GeIrTi(11-20) surface (No. 187), t_film = 6.4 Å / MACE-MPA-0 (machine-learned potential) / surface energy 1.92 J m⁻²
Pt4S2Se3Te3 (No. 8), two-dimensional (2D) nanosheet, 1-layer slab / LDA (remark: doubtful: the gap is so narrow that the bands may be crossed or inverted) / theoretical smallest valence-to-conduction band gap at the same k-point 0.607 eV
BaCuSb(11-20) surface (No. 194), t_film = 4.5 Å / HSE06 / theoretical electronic band gap 1.54 eV
Ba2CuO3 (No. 71), Ba-site Y, substitution level 1/10 / HSE06 (remark: doubtful: a missing or small moment may come from starting with too little spin, or none) / energy of substitution -2.56 eV
FrNa2S4Sb (No. 121), Sb-site Sn, substitution level 1/4 / LDA / theoretical largest eigenvalue gap in the neighborhood of the Fermi level 2.050 eV / theoretical energy gap between occupied and unoccupied states 0.000 eV
Cs4Se9Sn3Sr (No. 146), neutral interstitial O atom, 34 atoms per supercell, pure elements as reference / WC (remark: doubtful: it includes the strain energy of another functional's geometry) / E_form -0.67 eV
Mg3Pb4Se7(100) surface (No. 12), t_film = 8.3 Å / r2SCAN / theoretical electronic band gap 1.01 eV
TiNb2CN2 (I4/mmm), (110) surface, 4.3 Å film / HISS (remark: doubtful) / mean density of states in a window of roughly ±0.2 eV centred on E_F 0.322 states/eV per atom
BaCd2Cs2O4 (No. 12) / SevenNet-l3i5 (machine-learned potential) / E_form -1.42 eV atom⁻¹
AgInSe3Sn(110) surface (No. 63), t_film = 11.3 Å / LDA (remark: doubtful: it includes the strain energy of another functional's geometry) / surface energy 0.48 J m⁻²
AlGaSe2Zr6 (No. 38) / HSE06 / mean density of states in a window of roughly ±0.4 eV centred on E_F 0.445 states/eV per atom / formation energy referenced to the Cmcm phases of Zr3AlSe and Zr3GaSe 0.244 meV/atom
AsBiTe4Tl2 (No. 10), neutral interstitial O atom, 32 atoms per supercell, pure elements as reference / PBEsol (remark: doubtful: the cell's symmetry or starting geometry may have kept it from a lower structure) / E_form 0.04 eV
GaInSe2 (No. 156), two-dimensional (2D) nanosheet, 1-layer slab / PET-OMat-S+D3(BJ) (machine-learned potential) / E_form -0.44 eV atom⁻¹
Al3CuY2(11-20) surface (No. 156), t_film = 8.9 Å / r2SCAN / theoretical electronic band gap 0.00 eV
Ba3O9Ru2Zn (No. 164) / PBEsol / mean density of states in a window of roughly ±0.4 eV centred on E_F 0.602 states/eV per atom
zircon-type hafnium orthosilicate, Si-site Al, 25% Al doping / r2SCAN / lattice parameter a 6.577 angstrom / lattice parameter c 6.037 angstrom / mean dopant–neighbour distance over the 4 closest atoms 1.734 angstrom / relative variation of the volume per atom 1.842 %